[LAK on r2SCAN geometries] amorphous mixed oxide of indium, gallium and zinc in the atomic proportions 1:3:6, Zn atom (neighbours O at 1.90 and 1.92 Å; H at 1.75 Å; nearest metal Zn at 2.69 Å; 1.54 Å from the defect) at an O vacancy holding one H (charge 0; as H on metal; the missing O was bonded to 1 Ga and 3 Zn; nearest metals Zn at 1.5 Å, Zn at 1.9 Å, Zn at 2.3 Å, Ga at 2.5 Å and In at 3.6 Å) (remark: a learned potential made the glass; it may ionize in a larger cell; this form is never the stable one in HSE06): s-channel spin population in the atom's projector augmented-wave sphere = 0.056 electrons, spin-up minus spin-down p occupancy of the atom's PAW sphere = 0.063 electrons, d spin density integrated over the atom's PAW sphere = 0.007 electrons
[ωB97M-V/C-PCM//B3LYP-D4] the aqueous cleavage of the In-P bond of In(OH)2(H2O)-PH2 (a cluster model of InP) by HF, 1 further explicit water, etchant at 1 mol/L, a path on which the metal first binds the new group (remark: this method missed its lab check; the change with temperature is unreliable; the metal has fewer neighbors than in many solids, so may react far more easily than its film; the metal may hold too few waters; ωB97M-V's barriers on metals are below measured ones): log10 of the per-bond transition state theory rate in s⁻¹ at 80 °C in 1 M etchant = -2.0
[HSE06 hybrid DFT] gallium vacancy near the heterointerface of pseudomorphic Al0.5Ga0.5N grown on GaN(0001), 6.2 Å into the GaN from interface 1 (Ga-face (0001) GaN against Al0.5Ga0.5N), site bonded to 4 N (remark: one site in one model; the defect moves or rebonds away from this site): total spin magnetisation in charge state +2 = 1 μB, minimum N–N distance across the vacancy (q = +2) = 1.43 Å, largest atomic Hirshfeld spin population, on N, charge state +2 = 0.42 μB
[r2SCAN+rVV10] Au_5/SiO2(101) (α-cristobalite, 2.4 OSiMe3 nm⁻², 2.4 OH nm⁻²), most stable three-dimensional or standing geometry (remark: may include a change of the surface itself; an atom lies within the surface): minimum Au–Au distance within the cluster = 2.54 Å, shortest adsorbate–H(surface) distance = 2.13 Å, cluster net charge from Bader analysis = -0.07 e, Hirshfeld-partitioned net spin moment on the supported cluster = 0.9 μB, cluster adhesion energy referenced to the unrelaxed gas-phase cluster in its supported shape (positive means bound) = 2.51 eV
[RPBE] TiN [Fm-3m], ordered alloy with B on 1 of 8 N sites, neutral Ti8N7B cell of symmetry Fm-3m, in tension along [100], other stresses relaxed: true stress σ at a tensile strain of 1% = 4.29 GPa, true stress σ at a tensile strain of 2.5% = 9.84 GPa, true stress σ at a tensile strain of 5% = 17.0 GPa, true stress σ at a tensile strain of 7.5% = 21.9 GPa, true stress σ at a tensile strain of 10% = 24.7 GPa, true stress σ at a tensile strain of 12.5% = 25.8 GPa
[r2SCAN meta-GGA] rutile (titanium(IV) oxide), Os on the Ti site, μ_tot(q = +2) = 2 μB, μ_tot(q = +1) = 3 μB (remark: depends on the cell's size; such barriers missed their lab check, and real ones can be far lower): classical electron trapping barrier from configuration-coordinate potential energy curves, defect charge +2 before capture = 0.18 eV, E_b (Marcus), electron capture, q = +2 = 0.19 eV
[r2SCAN+rVV10] octafluorocyclobutane adsorbed on hydroxylated bixbyite Y2O3(111), with 3.1 bridging OH per nm², coverage 0.52 × 10¹⁴ cm⁻², molecular state: substrate deformation energy E_def,sub = 0.01 eV, distortion energy of the adsorbate, E_dist,ads = 0.03 eV, interaction energy of adsorbate and substrate frozen in their adsorbed geometries = -0.63 eV, non-local van der Waals contribution to the adsorption energy = -0.33 eV
[optB88-vdW//rev-vdW-DF2] Si3H8* → SiH3SiH2SiH2* + H* on the Ni-terminated (100) surface of δ-Ni2Si (b < a < c setting) with 2.9 PF3/nm² preadsorbed, surface cell area 1.05 nm² (remark: not checked against measurements; the layer rearranges into a higher form than its reference, and a lower one may exist; an adsorbate has partly split; it may split as it lands): ΔE of reaction with adsorbates at infinite separation = -0.16 eV
[harmonic transition-state theory on RPBE//rev-vdW-DF2] reaction Ir(CH2CHCHCH2)(Cp)* → Ir(CH2CHCHCH2)* + (Cp)* on Ir(100) (remark: no saddle was found on the path): log10 k_b (s⁻¹ per site, unit coverages) at 300 °C = -19.7, log10 of the reactive uptake coefficient per gas-surface collision at T = 300 °C = -7.7
[RPBE ΔSCF on r2SCAN+rVV10 geometries] bare NiSi(010), in the setting Pnma, whose b is the shortest axis, O atom (bonded to C; O-C 1.14 Å) of intact adsorbed Ni(CO)4, coverage 0.89 per nm² (remark: not checked against measurements; the thin slab distorts; the surface is metastable, as it has a lower form; partly dissociated, with a bond stretched by over 18%; at best metastable, as a reacted form is lower; a charge-transfer final state, so the main line may lie higher): O 1s binding energy shift relative to O bonded to C in gas-phase Ni(CO)4 (work function of the adsorbate-free surface added) = -2.41 eV
[harmonic transition-state theory on r2SCAN+rVV10//rev-vdW-DF2] MoBr4* → MoBr3* + Br* over Si-terminated Mo3Si(110) in the presence of 7.4 CH3 per nm², surface cell area 1.35 nm² (remark: the same calculation in rev-vdW-DF2 missed its lab check on clean surfaces' barriers; the layer has a lower arrangement that the search missed; the barrier may be far too high, as the top wasn't joined to the reactant; any barrier to entering the layer is left out; no saddle, as the path falls straight to the products; may be too fast, as any rise to the separated fragments isn't counted): decadic logarithm of the reactive sticking coefficient at 300 °C in the absence of blocking by the layer = -9.9
[rev-vdW-DF2] bare tetragonal SrTiO3(001), SrO-ended, ordered monolayer of the thiol C12H26S (R-SH → RS* + H*, R = dodecyl, H* on a surface anion), grafting density 3.3 molecules/nm², 1 per simulation cell (remark: this kind of calculation missed its lab check): monolayer height, measured from the uncoated surface's highest atom to the molecules' highest atom with H omitted = 11.3 Å